Calculated properties

ReMo3O12 (No. 229) | PBEsol+U | density of states within about 0.4 eV of the Fermi level: 0.126 states/eV per atom
LiMgPdSn-type MnFeCoGa, +1.5% biaxial strain in the (001) plane, other dimensions held | r2SCAN meta-GGA (remark: doubtful) | mean in-plane stress, positive in tension: -1.573 GPa
ordered Cd0.5Zn0.5S (No. 156) | DFT-LDA | calculated band gap: 1.13 eV
GaBPAs (No. 160), +2.4% biaxial strain in the (0001) plane | DFT (PBEsol) (remark: without LO-TO splitting) | highest zone-center phonon: 709 cm-1
C4H10N2Se4 (No. 14) | r2SCAN+D3(BJ) | formation energy: -0.05 eV/atom
ZrNi7 (P-6m2) | HSE06 hybrid DFT (remark: doubtful: the cell isn't fully relaxed) | density of states within about 0.2 eV of the Fermi level: 0.384 states/eV per atom | spin polarisation near the Fermi level: -36.00 % | largest spin moment on one atom: 1.139 μB
Cu2CdSiSe3Te (No. 8) | MACE-MPA-0 (machine-learned potential) | formation energy: -0.33 eV/atom
TiMnSb (No. 129) | N12 | density of states within about 0.2 eV of the Fermi level: 0.620 states/eV per atom
UO2Br (No. 63), +2.4% uniaxial strain along [100], other dimensions held | rVV10 | mean distance to the nearest neighbour: 2.360 Å | shortest distance from Br to its first shell of neighbours: 2.983 Å | longest distance from Br to its first shell of neighbours: 3.059 Å
ordered Ba0.75Sr0.25CuO2 (No. 8), +3% biaxial strain in the (010) plane | optPBE-vdW (remark: doubtful) | energy relative to the unstrained cell: 13.41 meV/atom
Pd2AuAl (No. 123) | r2SCAN meta-GGA | elastic Debye temperature: 275.2 K
MgZrAg (No. 129) | EAM (force field) (remark: doubtful: it relaxed to a cell whose proportions differ from the given one's by over 8%) | volume: 21.0 Å³/atom
Cs2Li4ReO6 (No. 164) | PET-OMat-S (machine-learned potential) | lowest optical phonon at the zone centre (negative if imaginary): -108.7 cm⁻¹
Sn3CuPd2 (No. 167) | r2SCAN meta-GGA | density: 8.891 g/cm³ | mean distance to the nearest neighbour: 2.664 Å | lattice constant a: 7.126 Å | lattice constant c: 16.12 Å | mean distance from the Pd site to its 8 nearest neighbours: 2.724 Å
Sr4RhAg3 (No. 166) | DFT-LDA | formation energy: -0.20 eV/atom
Sn2Pb3S2Se3 (No. 160) | DFT (PBEsol) | volume: 26.5 Å³/atom